According to PET-MAD-S 1.6 (machine-learned potential), an antimony atom occupying a mercury lattice site (site 3 of 3) in BeHg₃S₄ [P1, #1] (on 1 of 12 sublattice sites) has a substitutional energy of 0.86 eV.